| compound | symmetry | system | method | remark | result |
|---|---|---|---|---|---|
| periclase (MgO) | - | point defect Tc(Mg), charge +3, spin 1, about D4h symmetry, nucleus: O with 6 Mg at 2.08 to 2.14 Å, 3.6 Å from the atom with the most spin, mean of 8 alike | DD-PBE0 on HSE06 geometries | - | isotropic hyperfine interaction with the oxygen-17 nucleus -0.16 MHz; ¹⁷O anisotropic hfi parameter (A∥ − a)/2 0.18 MHz; quadrupolar coupling constant χ of oxygen-17 -0.16 MHz; spin density integrated over the atom's Voronoi cell 0.000 electrons |
| a-InGaZnO4 cooled at a rate of 270 × 10¹² K/s | - | O atom (bonded to 2 In and 1 Ga; to 2 In, 1 Ga and 1 Zn without the defect; 2.75 Å from the defect) at interstitial H (charge +1; as a hydroxyl; nearest metals Zn at 2.6 Å, In at 2.6 Å, In at 2.7 Å, Zn at 2.9 Å and Ga at 3.2 Å) | HSE06 on r²SCAN geometries | such values missed their lab check; a learned potential made the glass; includes a lasting rearrangement of the glass | C_Q (e²qQ/h) of ¹⁷O 5.25 MHz |
| H interstitial near the interface of fully strained Al0.5Ga0.5N on GaN(0001) | - | 0.1 Å into the Al0.5Ga0.5N from interface 2, the N face, (000-1), of GaN against Al0.5Ga0.5N, bonded to 1 Ga + 1 N at charge +1, bonded to 2 Al + 1 Ga at charge -1 | DFT-HSE06 | one site in one model; one charge is only metastable; this method missed its lab check; includes rebonding | optical (vertical) defect level for charge 0 → +1, referenced to the valence band edge of GaN -0.07 eV; reorganization energy in the final charge state, q = 0 → +1 3.69 eV; total mass-weighted displacement, +1/0 6.9 amu^½ Å |
| zinc-blende GaAs | F-43m | Mg on Ga's site next to N on As's site, charge -1, atom: Ga with 1 N at 2.02 Å and 3 As at 2.48 to 2.53 Å, 2.0 Å from the defect | r²SCAN ΔSCF | such values missed their lab check, which had only other elements; one k-point can split like atoms by about 0.3 eV | change in gallium 2p binding energy from its perfect-crystal value 0.01 eV; initial-state component of the gallium 2p XPS chemical shift, referenced to the defect-free host -0.13 eV; ΔEB(Ga 2p) due to final-state effects (vs. the pristine host) 0.14 eV |
| alpha-Al2O3 | R-3c | Zn on Al's site next to a vacancy of O, in its lowest form at each charge | DFT-HSE06 | not checked against measurements | charge-state +1 relaxation volume, Fermi level pinned to the valence band edge 5.8 Å^3; charge-state +1 relaxation volume, Fermi level pinned to the conduction band edge 14.1 Å^3; linear strain dependence of the formation energy under in-plane biaxial tension on (001), defect charge +1, Fermi level pinned at the valence band edge -78 meV/%; strain derivative of the defect formation energy for uniaxial stress along [100] (tensile strain positive), charge state +1, EF at the VBM, minimum over defect orientations -56 meV/%; strain coefficient of the formation energy (tension positive) for uniaxial loading along [100] with free lateral relaxation, most positive over orientations, charge +1, Fermi level at EV 18 meV/% |
| single Bi adatom on hydroxylated monoclinic HfO2(-111), with 2.3 terminal OH and 2.3 bridging OH per nm² | - | no chemical reaction with the support | r²SCAN+rVV10 | this method missed its lab check | adsorption energy relative to the isolated gas-phase atom (positive = exothermic) 0.67 eV |
| Co | No. 225 | interstitial-interstitial C–N complex, supercell, N_sites = 108 | DFT-r2SCAN | - | C–N separation in the most stable configuration found 3.70 Å |
| (101) surface of α-cristobalite SiO2 with 4.9 fluorine atoms per square nanometer | - | etch step (*O)SiF3 + CF3(g) → *O• + SiF3(CF3)(g) (CF3• breaking the last Si-O back bond, from the Si side; once the site has reacted with 2 HF), simulation box with 1.63 nm² in-plane area | RPBE//r²SCAN+rVV10 | not checked against measurements | pre-reaction adsorption energy (negative = favorable) 0.15 eV; reaction energy from separated reactants to separated products 1.91 eV; reaction energy before product desorption (relative to isolated reactants) 2.03 eV; desorption energy of the gas-phase product -0.13 eV |